DFT results

Calculations on substitutional Sb on the Ge site in scheelite HfGeO4 with DD-RSH-CAM yield a (+/-) CTL above the VBM of 5.18 eV and a (+/-) CTL below the CBM of 2.50 eV.
With r2SCAN, we obtain for Ho5Ir3 (space group P6_3/mcm) an EFG tensor eigenvalue Vzz for Ir of -11.3 ×10²¹ V/m², an Ir quadrupolar asymmetry parameter ηQ of 0.91, a magnitude of the Ir quadrupole coupling constant of 223 MHz and a highest ν_NQR(Ir) of 126 MHz.
With r²SCAN+rVV10, we obtain for the Mössbauer signal from 197Au nuclei in Tl2AuAsS4 (space group P2_1/m) a nuclear quadrupole splitting of Au of -5.59 mm/s, an EFG tensor eigenvalue Vzz for Au of -51.0 ×10²¹ V/m² and an Au quadrupolar asymmetry parameter ηQ of 0.45.
Calculations on Ca2MnAs2 (space group Ibam) with r²SCAN with spin–orbit coupling yield an orbital magnetic moment of manganese with spins along [−0.17 1 0] of 0.018 Bohr magnetons and an orbital magnetic moment of manganese with spins along [1 0.05 0] of 0.017 Bohr magnetons.
With r2SCAN, we obtain for Ca3Co2Ga9 (space group Immm) an EFG tensor eigenvalue Vzz for Co of 2.97 ×10²¹ V/m², a Co quadrupolar asymmetry parameter ηQ of 0.13, a magnitude of the Co quadrupole coupling constant of 30.1 MHz and a highest ν_NQR(Co) of 6.45 MHz.
Calculations on an O self-interstitial in Ba2ZnO3 (space group C2/c) with r²SCAN with HSE06 band edges (remark: further charges may be stable) yield a (0/2-) CTL above the VBM of 2.12 eV and a (0/2-) CTL below the CBM of 2.29 eV.
With r²SCAN+rVV10, we obtain for the 197Au Mössbauer spectrum of AuTe2Se (space group C2/m) a nuclear quadrupole splitting of Au of 1.53 mm/s, an EFG tensor eigenvalue Vzz for Au of 13.8 ×10²¹ V/m² and an Au quadrupolar asymmetry parameter ηQ of 0.51.
With r2SCAN, we obtain for the Mössbauer signal from 193Ir nuclei in Mg2RhIrSn4 (space group Amm2) a nuclear quadrupole splitting of Ir of -0.59 mm/s, an EFG tensor eigenvalue Vzz for Ir of -3.80 ×10²¹ V/m² and an Ir quadrupolar asymmetry parameter ηQ of 0.10.
Calculations on La3Mg3PtAu2 (space group P-62m) with r2SCAN yield an EFG tensor eigenvalue Vzz for Pt of -1.84 ×10²¹ V/m², a Pt quadrupolar asymmetry parameter ηQ of 0.00, an EFG tensor eigenvalue Vzz for Au of 28.6 ×10²¹ V/m² and an Au quadrupolar asymmetry parameter ηQ of 0.00.
With r²SCAN+rVV10 with HSE06 band edges, we obtain for the tetragonal CuAlS2(110)/cubic Bi4Ge3O12(110) heterojunction (remark: this method missed its lab check) a conduction band discontinuity ΔEc (positive if higher in CuAlS2) of 0.95 eV.
With r²SCAN+rVV10, we obtain for VP2S6 (space group P1) an rms vibrational amplitude of S in the a direction at 298 K of 0.101 Å, a root mean square displacement (RMSD) of S along the crystallographic b axis at 298 K of 0.101 Å and an rms displacement of S along c at 298 K of 0.117 Å.
With HSE06 with spin–orbit coupling, we obtain for holes in ZnGeAsP (space group R3m) a Seebeck coefficient at 300 K and a carrier concentration of 1e+18 cm⁻³ of -8 μV/K, a Seebeck coefficient at 300 K and a carrier concentration of 1e+19 cm⁻³ of 170 μV/K, a Seebeck coefficient at 300 K and a carrier concentration of 1e+20 cm⁻³ of 110 μV/K and a Seebeck coefficient at 300 K and a carrier concentration of 1e+21 cm⁻³ of 29 μV/K.
With r²SCAN with HSE06 band edges, we obtain for a Bi-on-Mg antisite in Bi2MgO6 (space group P4_2/mnm) (in equilibrium with the phases into which the crystal would decompose) (remark: further charges may be stable; Its formation energy is below zero at every Fermi level, so either the crystal takes up this defect in bulk, or a competing phase that would limit it isn't listed) a ΔHf (EF = E_VBM + Eg/2) of -1.38 eV.
Calculations on SrCaZn (space group P4/nmm) with r2SCAN yield an ωp of 3.28 eV, a root mean square (RMS) electron velocity on the Fermi surface of 4.89 ×10⁵ m/s, a figure of merit ρ0λ of 25.2 ×10⁻¹⁶ Ω m², a min. plasma freq. of 2.25 eV, a maximum plasma frequency of 3.68 eV and a resistivity–mean free path product along the best axis of 20.6 ×10⁻¹⁶ Ω m².
Calculations on Ac2OsO6 (space group P2_1/c) with r2SCAN yield an EFG tensor eigenvalue Vzz for Os of -14.5 ×10²¹ V/m², an Os quadrupolar asymmetry parameter ηQ of 0.89, a magnitude of the Os quadrupole coupling constant of 302 MHz and a highest ν_NQR(Os) of 170 MHz.
Calculations on electrons in Na3InCl6 (space group P-31c) with r²SCAN with spin–orbit coupling yield a Seebeck coefficient at 600 K and a carrier concentration of 1e+21 cm⁻³ of -38 μV/K.